Computed values

r2SCAN+rVV10 gives Pt2 S1 Se5 Sn1 (P3m1) (+1% (0001) biaxial strain) a density of states within about 0.2 eV of the Fermi level of 0.103 states/eV per atom. HSEsol predicts that Nd1 Pd2 Sn2 (I4/mmm) (uniaxial strain ∥ [100]: -3%, transverse dimensions constant) (remark: doubtful) has a density of states within about 0.2 eV of the Fermi level of 0.436 states/eV per atom and a spin polarisation near the Fermi level of -4.99 %. DFT-PBEsol predicts that Al1 Cu5 Ni2 (C2/m) (under 10 GPa) has a density of states within about 0.2 eV of the Fermi level of 0.380 states/eV per atom. revTPSS predicts that Sb2 Sr1 V1 (R-3m) (lattice parameters set to SrZrSb2 values) has a density of states within about 0.2 eV of the Fermi level of 1.069 states/eV per atom, a mean Fermi velocity of 2.283 10⁵ m/s, a spin polarisation near the Fermi level of 67.94 % and a largest spin moment on one atom of 1.836 μB. AM05 predicts that V4WC4N (R-3m) has a density of states within about 0.2 eV of the Fermi level of 0.516 states/eV per atom. MS2 gives SrNbF6 (Fm-3m) (remark: doubtful: the average over energy may be far from the value at the Fermi level itself, and can even change the other way) a density of states within about 0.2 eV of the Fermi level of 1.819 states/eV per atom. DFT (LDA) gives Ag1 Co3 Cu4 (Pmm2) (lattice parameters set to Pt3AgCu4 values) a density of states within about 0.2 eV of the Fermi level of 0.947 states/eV per atom, a spin polarisation near the Fermi level of -61.24 % and a largest spin moment on one atom of 1.601 μB. DFT (LDA) predicts that F6 Ni1 Rb1 (R-3m) (lattice parameters set to RbPdF6 values) has a density of states within about 0.2 eV of the Fermi level of 0.900 states/eV per atom, a spin polarisation near the Fermi level of -79.12 % and a largest spin moment on one atom of 0.385 μB. PBEsol+SOC predicts that A-dysprosium sesquioxide (lattice parameters set to Pm2O3 values) has a density of states within about 0.2 eV of the Fermi level of 2.700 states/eV per atom, a largest spin moment on one atom of 4.736 μB and a largest orbital moment on one atom, in size of 2.713 μB. DFT-r2SCAN predicts that Co2 Fe3 Mn2 (Cm) has a density of states within about 0.2 eV of the Fermi level of 0.544 states/eV per atom, a spin polarisation near the Fermi level of -48.13 % and a largest spin moment on one atom of 3.516 μB. PBEsol+SOC gives TaRuCoGa (F-43m) (+2% biaxial strain in the (111) plane, other dimensions held) a density of states within about 0.2 eV of the Fermi level of 0.521 states/eV per atom, a largest spin moment on one atom of 0.825 μB and a largest orbital moment on one atom, in size of 0.042 μB. SCAN predicts that lead disulfide (PbS2) (Fm-3m) has a density of states within about 0.2 eV of the Fermi level of 1.517 states/eV per atom and a mean Fermi velocity of 3.135 10⁵ m/s. DFT-r2SCAN gives RuNi3Ge2Si2 (Amm2) (-2% uniaxial strain along [010]) a density of states within about 0.2 eV of the Fermi level of 0.207 states/eV per atom, an energy relative to the unstrained cell of 0.730 meV/atom and a uniaxial stress, positive in tension of -0.882 GPa. rev-vdW-DF2 gives NbMoCdC (P-3m1) a density of states within about 0.2 eV of the Fermi level of 0.592 states/eV per atom. DFT-PBEsol predicts that Au1 Co2 Cu1 Pt4 (P4mm) (-1.5% (110) biaxial strain) has a density of states within about 0.2 eV of the Fermi level of 0.890 states/eV per atom, a spin polarisation near the Fermi level of -47.48 %, a largest spin moment on one atom of 1.948 μB, an energy relative to the unstrained cell of 5.423 meV/atom and a mean in-plane stress, positive in tension of -4.278 GPa. PBEsol+SOC predicts that B2 plutonium monosulphide has a density of states within about 0.2 eV of the Fermi level of 1.735 states/eV per atom, a largest spin moment on one atom of 5.180 μB and a largest orbital moment on one atom, in size of 2.138 μB.